{"formula": "Ba₃In₂O₆", "sg": "I4/mmm", "xc": "r2SCAN with independent particles and G0W0's gap, where absorption reaches 1 per μm", "remark": "by direct transitions alone, 0.62 eV above the indirect gap", "photon energy at which absorption reaches 1 per μm [eV]": 3.05}
{"formula": "O₈Re₂Sr", "sg": "P4/nnc", "case": "gap: own, wavelength: 589, thickness: 500", "xc": "r2SCAN with independent particles and r2SCAN's gap, where absorption reaches 1 per μm", "photon energy at which absorption reaches 1 per μm [eV]": 4.81}